Simulation summary

* wurtzite AlN, (Ga_Al–S_N) defect complex, charge 0, spin 1/2, about Cs symmetry, nucleus: Al with 4 N at 1.89 to 1.92 Å, 2.64 Å from the atom with the most spin, mean of 2 alike: DD-PBE0 on HSE06 geometries (remark: the isotropic part lacks core polarization) ²⁷Al isotropic hyperfine coupling constant -2.66 MHz, axial part b of the aluminum-27 hyperfine interaction (A∥ = A_iso + 2b) 6.14 MHz